Compound & Space group & Theory & Result \\
\hline
half-Heusler MgCuSn & - & DFT (r2SCAN) & 3d-projected local density of states at the Fermi level per eV per copper atom 0.080; 5s-projected local density of states at the Fermi level per eV per tin atom 0.029; 5p-projected local density of states at the Fermi level per eV per tin atom 0.67 \\
strontium lanthanum niobium oxide Sr$_{3}$LaNb$_{3}$O$_{12}$ & R3 & DFT (r2SCAN) & occupation n_2p per O atom 5.0; centroid of the occupied O 2p PDOS (E$_{VBM}$ = 0) -1.74 eV \\
C15 CuBe$_{2}$ & - & DFT (r2SCAN) & real part of the relative permittivity at 633 nm -2.7; imaginary part of the dielectric function at 633 nm 13 \\
YMgAu$_{2}$ intermetallic & P4/mmm & DFT (r2SCAN) & enthalpy of formation -0.76 eV atom⁻¹ \\
La$_{2}$Pt$_{3}$ intermetallic & Immm & DFT (r2SCAN) & CIELAB lightness 73; a* value 2; color parameter b* 0.00; CIELAB chroma 2 \\
Sr$_{2}$Mg$_{6}$In$_{3}$ intermetallic & P-62m & DFT (r2SCAN) & small-sphere absorption in water over the 400–700 nm range 19 μm²/μm³; small-sphere absorption in water over the 700–1350 nm range 5.6 μm²/μm³ \\
La$_{2}$Au$_{2}$Zn$_{15}$ intermetallic & R-3m & DFT (r2SCAN) & interband ε$_{2}$ at 3 eV 11; interband ε$_{2}$ at 5 eV 6.0 \\
Mg$_{6}$Ga$_{5}$Al intermetallic & Immm & DFT (r2SCAN) & V$_{zz}$(Al) -0.49 ×10²¹ V/m²; EFG asymmetry (Al) 0.00; magnitude of C$_{Q}$(Al) 1.74 MHz; frequency of the uppermost Al NQR line 0.521 MHz \\
ScCo$_{2}$Al intermetallic & P4/mmm & DFT (r2SCAN) & magnitude of C$_{Q}$(Co) 22.0 MHz; frequency of the uppermost Co NQR line 4.35 MHz; V$_{zz}$(Al) 1.81 ×10²¹ V/m²; EFG asymmetry (Al) 0.00; magnitude of C$_{Q}$(Al) 6.41 MHz; frequency of the uppermost Al NQR line 1.92 MHz \\
barium tin antimonide BaSn$_{2}$Sb$_{2}$ & R-3m & r2SCAN+rVV10 & occupation n_5s per Sb atom 1.7; antimony 5s band centre (filled states only, Fermi level at zero) -9.69 eV; occupation n_5p per Sb atom 3.9; antimony 5p band centre (filled states only, Fermi level at zero) -2.84 eV \\
Mn$_{2}$Pd$_{2}$Au$_{5}$ intermetallic & Cc & DFT (r2SCAN) & minimum manganese–gold bond distance d$_{min}$ 2.75 Å; minimum palladium–gold bond distance d$_{min}$ 2.77 Å; minimum manganese–palladium bond distance d$_{min}$ 2.79 Å; minimum Au–Au interatomic distance 2.81 Å \\
scandium indium sulfide ScIn$_{3}$S$_{6}$ & R3 & GW (G0W0 from r2SCAN) & calculated minimum direct energy gap 2.53 eV; VBM quasiparticle weight Z 0.75; quasiparticle renormalization factor Z at the CBM 0.79; calculated band gap with SOC 2.38 eV; calculated minimum direct band gap with spin-orbit coupling 2.51 eV \\